{"formula": "SnGe3O8", "sg": "C2/m", "case": "+1% uniaxial strain along [100]", "xc": "GGA-PBEsol", "directional harmonic mean hole mass ⟨1/mh*⟩⁻¹ [m₀]": 1.357, "strain energy [meV atom⁻¹]": 0.416, "tension-positive uniaxial stress [GPa]": 1.579}
{"formula": "NbCu3S4", "sg": "P-43m, cubic", "case": "on the lattice of Cu3VS4", "xc": "optB88-vdW", "directional harmonic mean hole mass ⟨1/mh*⟩⁻¹ [m₀]": 0.731}
{"formula": "TaCd2N3", "sg": "C2/m, monoclinic", "case": "+2.4% uniaxial strain along [100], other dimensions held", "xc": "HSE06 hybrid DFT", "remark": "doubtful", "directional harmonic mean hole mass ⟨1/mh*⟩⁻¹ [m₀]": 0.586}
{"formula": "Mg6TeSe5", "sg": "C2/m, monoclinic", "xc": "GGA-PBEsol", "directional harmonic mean hole mass ⟨1/mh*⟩⁻¹ [m₀]": 0.355, "G_VRH [GPa]": 41.33, "Hill Young's modulus EH [GPa]": 101.2, "Poisson's ratio from the Hill-averaged bulk and shear moduli": 0.225, "longitudinal sound speed in the polycrystalline material [km s⁻¹]": 5.160}
{"formula": "CrTeBr", "sg": "R3m", "xc": "rVV10", "directional harmonic mean hole mass ⟨1/mh*⟩⁻¹ [m₀]": 0.660, "largest single-site spin moment (m_max) [Bohr magnetons]": 3.114}
{"formula": "vacancy-ordered double perovskite Rb2SeBr6", "case": "+2.4% uniaxial strain along [111]", "xc": "DFT-LDA", "remark": "doubtful", "directional harmonic mean hole mass ⟨1/mh*⟩⁻¹ [m₀]": 1.177}
{"formula": "C4H5N2O3P", "sg": "P2_1/c, monoclinic", "case": "at 2 GPa", "xc": "r²SCAN+D3(BJ)", "remark": "doubtful", "directional harmonic mean hole mass ⟨1/mh*⟩⁻¹ [m₀]": 2.323}
{"formula": "C8H7NS2", "sg": "P21", "xc": "rVV10", "remark": "doubtful", "directional harmonic mean hole mass ⟨1/mh*⟩⁻¹ [m₀]": 3.942}
{"formula": "HgMg5S4Se2", "sg": "P3m1, trigonal", "case": "-4.5% biaxial strain in the (11-20) plane", "xc": "r2SCAN meta-GGA", "directional harmonic mean hole mass ⟨1/mh*⟩⁻¹ [m₀]": 0.581, "median photon energy of the optical transitions [eV]": 6.845, "strain energy [meV atom⁻¹]": 20.63, "average of the two in-plane principal stresses (tension taken as positive) [GPa]": -2.646}
{"formula": "B5H9", "sg": "I4mm, tetragonal", "xc": "optB88-vdW", "remark": "doubtful", "directional harmonic mean hole mass ⟨1/mh*⟩⁻¹ [m₀]": 1.944}
{"formula": "SnW2S5Te", "sg": "Cm, monoclinic", "xc": "r²SCAN+rVV10", "directional harmonic mean hole mass ⟨1/mh*⟩⁻¹ [m₀]": 0.601}
{"formula": "Ba2PbZr3O9", "sg": "C2", "xc": "DFT-LDA", "directional harmonic mean hole mass ⟨1/mh*⟩⁻¹ [m₀]": 1.380}
{"formula": "CaSrO2", "sg": "R-3m, rhombohedral", "xc": "TASK", "directional harmonic mean hole mass ⟨1/mh*⟩⁻¹ [m₀]": 1.190}
{"formula": "C10H8N6", "sg": "P2_1, monoclinic", "case": "at 1 GPa", "xc": "rVV10", "remark": "doubtful: two programs disagree under rVV10", "directional harmonic mean hole mass ⟨1/mh*⟩⁻¹ [m₀]": 7.388}
{"formula": "SnGeTe3", "sg": "P2_1/c, monoclinic", "xc": "r²SCAN+rVV10", "remark": "doubtful", "directional harmonic mean hole mass ⟨1/mh*⟩⁻¹ [m₀]": 0.570}
{"formula": "KLaSn2O6", "sg": "P4/mmm", "case": "-2.4% uniaxial strain along [100]", "xc": "GGA-PBEsol", "remark": "doubtful", "directional harmonic mean hole mass ⟨1/mh*⟩⁻¹ [m₀]": 2.892}
{"formula": "SiSe2", "sg": "P-3m1", "case": "+1.5% biaxial strain in the (0001) plane", "xc": "rVV10", "remark": "doubtful: the gap is so narrow that the bands may be inverted", "directional harmonic mean hole mass ⟨1/mh*⟩⁻¹ [m₀]": 0.793}
{"formula": "Mg4SSe3", "sg": "Amm2, orthorhombic", "xc": "GLLB-SC", "directional harmonic mean hole mass ⟨1/mh*⟩⁻¹ [m₀]": 0.671}
{"formula": "Zn2BeSe2Te", "sg": "P3m1, trigonal", "xc": "GLLB-SC", "directional harmonic mean hole mass ⟨1/mh*⟩⁻¹ [m₀]": 0.328}
{"formula": "SnPb2O4", "sg": "I4/mmm, tetragonal", "case": "at 3 GPa", "xc": "AM05", "remark": "doubtful", "directional harmonic mean hole mass ⟨1/mh*⟩⁻¹ [m₀]": 0.658}
{"formula": "InAl3AsSb3", "sg": "Amm2", "xc": "GGA-PBEsol", "directional harmonic mean hole mass ⟨1/mh*⟩⁻¹ [m₀]": 0.121, "median photon energy of the optical transitions [eV]": 3.383}
{"formula": "Hf2TiSiO8", "sg": "P2/m", "xc": "r2SCAN meta-GGA", "directional harmonic mean hole mass ⟨1/mh*⟩⁻¹ [m₀]": 1.865}
{"formula": "CdMgCs2P2", "sg": "P-4m2, tetragonal", "xc": "r2SCAN meta-GGA", "remark": "doubtful", "directional harmonic mean hole mass ⟨1/mh*⟩⁻¹ [m₀]": 0.661}
{"formula": "LuSeO3F", "sg": "P-1", "case": "-1.5% biaxial strain in the (001) plane, other dimensions held", "xc": "GGA-PBEsol", "directional harmonic mean hole mass ⟨1/mh*⟩⁻¹ [m₀]": 1.890}